Calculated properties

Formula & Space group & Case & Theory & Density of states within about 0.4 eV of the Fermi level [states/eV per atom] \\
\hline
ZrNb3CN3 & P3m1 & neutral C-on-N antisite (site 1 of 3), 32-atom cell & DFT (r2SCAN) & 0.376 \\
MgLaSi$_{2}$ & No. 141 & neutral Mg vacancy, 32 atoms per supercell & DFT (r2SCAN) & 0.285 \\